DFT results

Task: estimate the DFT-r2SCAN result for tetragonal BaSrIn (I4mm).
Answer: magnetisation 0.035 T and spin polarisation at Fermi level 32 %

Task: estimate the DFT-r2SCAN result for orthorhombic NiRuZnAl (Pmmm) (remark: metallic, and in good metals electrons carry most of the heat).
Answer: bulk over shear modulus 1.92, longitudinal sound speed 6.27 km/s, transverse sound speed 3.47 km/s, mean sound speed 3.87 km/s, Debye temperature 496 K and minimum lattice thermal conductivity 1.4 W/(m K)

Q: What does DFT-r2SCAN give for Y2O2(SeO4) (I41/acd)?
A: The electron mass (in the ab plane) is 0.90 m_e and the electron mass (along c) is 0.73 m_e.

Task: estimate the r2SCAN+rVV10 result for monoclinic C8H2Cu2N12O (C2/c).
Answer: magnetic moment 0.08 μB per atom